Simulation summary

According to r2SCAN, Ga3C (No. 2) has a mean atomic volume of 17.8 A^3/atom.
At the r2SCAN level, FeSi2 (201) (No. 62) (NM calculation) shows a surface energy of 1.85 J m⁻².
According to r2SCAN, Sr2Bi3RuO12 (No. 5) has a largest atom-resolved magnetic moment of 1.46 Bohr magnetons, a net magnetization of 0.00 T and an energy advantage of parallel spin alignment over the best alternative arrangement of -54 meV per magnetic atom.
At the r2SCAN+rVV10 level, Bi2Sb4Te3 (No. 164) shows a formation energy per atom of -0.14 eV per atom.